Compound; Symmetry; Method; ωp,intra [eV]
Bi3Pt2Sb; P21; r2SCAN, from the optical spectrum; 2.86
Au10Bi3Ca2; R3m; r2SCAN+rVV10, from the optical spectrum; 2.34
ZrMo3N4; Pm-3m; r2SCAN, from the optical spectrum; 5.75
Ba2Cu3Sn5; Ibam; r2SCAN, from the optical spectrum; 3.93
MnTiV2; Immm; r2SCAN, from the optical spectrum; 4.82
InNd2Ni2; P4/mbm; r2SCAN+rVV10, from the optical spectrum; 3.66
InLi2Ni; F-43m; r2SCAN, from the optical spectrum; 6.62
SeTa2; P4/nmm; r2SCAN, from the optical spectrum; 2.81
TaTe6Zr2; C2/m; r2SCAN, from the optical spectrum; 2.82
BCV2; Cmcm; r2SCAN, from the optical spectrum; 4.22
C3N2Zr8; R-3m; r2SCAN, from the optical spectrum; 2.89
HfZr5N3; Cmmm; r2SCAN+rVV10, from the optical spectrum; 3.91
Ni5Ta; Cmmm; r2SCAN, from the optical spectrum; 3.55
La5Ni2Al3; Cmcm; r2SCAN, from the optical spectrum; 1.95
In3Ir2Li3; R3m; r2SCAN, from the optical spectrum; 5.27
Pd2PoSb; P-6m2; r2SCAN+rVV10, from the optical spectrum; 6.14